First-principles data

Q: What does DFT-PBE give for triclinic HfTiZr2O8 [P1, #1]?
A: The E_mix (ref. HfZrO4 and TiZrO4, both Pc) is 13.26 meV/atom.